First-principles data

At the HSE06@PBE level, an ordered Ga0.8Al0.2P0.2As0.8(100) slab in Imm2, #44 (6.0 Å thick film) shows a conduction band minimum below the vacuum level of 4.6 eV.
According to DFT-LDA, a 2D form of ordered GeS0.5Se0.25Te0.25 in Pm, #6 (2 layers thick) (remark: doubtful) has a conduction band minimum below the vacuum level of 3.9 eV.
According to HSE06 hybrid DFT, the (010) surface of YSc2AlN4 in Cm (7.9 Å film) has a conduction band minimum below the vacuum level of 2.4 eV.
At the PBE+D3(BJ) level, an ordered Ge0.75Sn0.25(10-10) slab in P-3m1, #164 (H-terminated 3.6 Å slab) shows a conduction band minimum below the vacuum level of 3.7 eV.
At the PBE+D3(BJ) level, a 2D form of Bi2Te2S in R3m, #160 (2 layers thick) (remark: doubtful) shows a conduction band minimum below the vacuum level of 4.1 eV.
At the DFT-LDA level, a 2D form of Sb2SeTe2 in R-3m, #166 (2 layers thick) shows a conduction band minimum below the vacuum level of 5.0 eV.
At the DFT (PBE) level, a 2D form of In5GaSe6 shows a conduction band minimum below the vacuum level of 4.0 eV.
At the SCAN level, the (11-20) surface of Cd5S3Se2 in R3m (4.2 Å film) shows a conduction band minimum below the vacuum level of 3.7 eV.
At the DFT (PBE) level, a (010)-oriented film of Ta2O5 (thickness ≈ 13 Å) shows a conduction band minimum below the vacuum level of 4.6 eV.
According to HSE06@PBE, an InAl2As3(11-20) slab in P3m1, #156 (4.2 Å thick film) has a conduction band minimum below the vacuum level of 3.4 eV.
According to r²SCAN+rVV10, a 2D form of BN in P-6m2, #187 (2 layers thick) (remark: doubtful) has a conduction band minimum below the vacuum level of 1.0 eV. Experiment gives BN (cubic, F-43m) an electron affinity of -0.3 eV.
At the LDA+U level, a SrCuO2(001) slab in Cmcm, #63 (8.0 Å thick film) shows a conduction band minimum below the vacuum level of 3.9 eV.